Calculations on La₂Te in Cmcm with r2SCAN+rVV10 yield a states at the Fermi level per eV per atom of its element (La 5d) of 1.05, a states at the Fermi level per eV per atom of its element (La 4f) of 0.10, a states at the Fermi level per eV per atom of its element (Te 5s) of 0.011 and a states at the Fermi level per eV per atom of its element (Te 5p) of 0.066.
With DFT (r2SCAN), we obtain for Pt₃Ge₂Si₂ in C2/m a states at the Fermi level per eV per atom of its element (Pt 5d) of 0.15, a states at the Fermi level per eV per atom of its element (Ge 4s) of 0.029, a states at the Fermi level per eV per atom of its element (Ge 4p) of 0.26 and a states at the Fermi level per eV per atom of its element (Si 3p) of 0.25.
Calculations on LiScPu₂S₄ in P2/m with DFT (r2SCAN) yield a states at the Fermi level per eV per atom of its element (Sc 3d) of 0.22, a states at the Fermi level per eV per atom of its element (Pu 6d) of 0.089, a states at the Fermi level per eV per atom of its element (Pu 5f) of 0.87 and a states at the Fermi level per eV per atom of its element (S 3p) of 0.031.
Calculations on Y₂C₂F in C2/c with DFT (r2SCAN) yield a states at the Fermi level per eV per atom of its element (Y 4d) of 0.32, a states at the Fermi level per eV per atom of its element (C 2p) of 0.21 and a states at the Fermi level per eV per atom of its element (F 2p) of 0.027.
Calculations on SrCoGe₃ in Cmmm with DFT (r2SCAN) yield a states at the Fermi level per eV per atom of its element (Sr 4d) of 0.24, a states at the Fermi level per eV per atom of its element (Co 3d) of 1.12, a states at the Fermi level per eV per atom of its element (Ge 4s) of 0.041 and a states at the Fermi level per eV per atom of its element (Ge 4p) of 0.26.
Calculations on Rh₂CrGe in I4/mmm with DFT (r2SCAN) yield a states at the Fermi level per eV per atom of its element (Rh 4d) of 0.35, a states at the Fermi level per eV per atom of its element (Cr 3d) of 0.61, a states at the Fermi level per eV per atom of its element (Ge 4s) of 0.004 and a states at the Fermi level per eV per atom of its element (Ge 4p) of 0.11.
With DFT (r2SCAN), we obtain for Zr3Rh2PdZnIn2 in Amm2 a states at the Fermi level per eV per atom of its element (Zr 4d) of 0.88, a states at the Fermi level per eV per atom of its element (Rh 4d) of 0.43, a states at the Fermi level per eV per atom of its element (Pd 4d) of 0.21, a states at the Fermi level per eV per atom of its element (Zn 3d) of 0.010, a states at the Fermi level per eV per atom of its element (In 5s) of 0.033 and a states at the Fermi level per eV per atom of its element (In 5p) of 0.62.
With r2SCAN+U, we obtain for A-site-ordered perovskite HoCu₃Mn₄O₁₂ a states at the Fermi level per eV per atom of its element (Ho 5d) of 0.005, a states at the Fermi level per eV per atom of its element (Cu 3d) of 0.051, a states at the Fermi level per eV per atom of its element (Mn 3d) of 0.39 and a states at the Fermi level per eV per atom of its element (O 2p) of 0.074.
Calculations on Ba2Ir2Si2B in C2/m with DFT (r2SCAN) yield a states at the Fermi level per eV per atom of its element (Ba 5d) of 0.37, a states at the Fermi level per eV per atom of its element (Ir 5d) of 0.28, a states at the Fermi level per eV per atom of its element (Si 3p) of 0.30 and a states at the Fermi level per eV per atom of its element (B 2p) of 0.18.
With DFT (r2SCAN), we obtain for Np₂N₃ in Ia3̄ a states at the Fermi level per eV per atom of its element (Np 6d) of 0.063, a states at the Fermi level per eV per atom of its element (Np 5f) of 0.62 and a states at the Fermi level per eV per atom of its element (N 2p) of 0.042.
With DFT (r2SCAN), we obtain for CaNi₅Sn₃ in Cmcm a states at the Fermi level per eV per atom of its element (Ca 3d) of 0.28, a states at the Fermi level per eV per atom of its element (Ni 3d) of 0.64, a states at the Fermi level per eV per atom of its element (Sn 5s) of 0.051 and a states at the Fermi level per eV per atom of its element (Sn 5p) of 0.42.
With DFT (r2SCAN), we obtain for LaYCu₂GeSi in P3m1 a states at the Fermi level per eV per atom of its element (La 5d) of 0.74, a states at the Fermi level per eV per atom of its element (La 4f) of 0.030, a states at the Fermi level per eV per atom of its element (Y 4d) of 0.27, a states at the Fermi level per eV per atom of its element (Cu 3d) of 0.069, a states at the Fermi level per eV per atom of its element (Ge 4s) of 0.003 and a states at the Fermi level per eV per atom of its element (Ge 4p) of 0.14.
Calculations on Ta₂NiTeSe₄ in Cmcm with r2SCAN+rVV10 yield a states at the Fermi level per eV per atom of its element (Ni 3d) of 0.27, a states at the Fermi level per eV per atom of its element (Ta 5d) of 0.49, a states at the Fermi level per eV per atom of its element (Te 5s) of 0.003, a states at the Fermi level per eV per atom of its element (Te 5p) of 0.19 and a states at the Fermi level per eV per atom of its element (Se 4p) of 0.078.
Calculations on PdPtZn₂ in Fm3̄m with DFT (r2SCAN) yield a states at the Fermi level per eV per atom of its element (Pd 4d) of 0.30, a states at the Fermi level per eV per atom of its element (Pt 5d) of 0.27 and a states at the Fermi level per eV per atom of its element (Zn 3d) of 0.008.
With DFT (r2SCAN), we obtain for BaCa₂LaIr in P4/mmm a states at the Fermi level per eV per atom of its element (Ba 5d) of 1.36, a states at the Fermi level per eV per atom of its element (Ca 3d) of 0.36, a states at the Fermi level per eV per atom of its element (La 5d) of 0.90, a states at the Fermi level per eV per atom of its element (La 4f) of 0.073 and a states at the Fermi level per eV per atom of its element (Ir 5d) of 0.18.
With DFT (r2SCAN), we obtain for LaRu2SiP in I4mm a states at the Fermi level per eV per atom of its element (La 5d) of 0.69, a states at the Fermi level per eV per atom of its element (La 4f) of 0.082, a states at the Fermi level per eV per atom of its element (Ru 4d) of 0.42, a states at the Fermi level per eV per atom of its element (Si 3p) of 0.20 and a states at the Fermi level per eV per atom of its element (P 3p) of 0.18.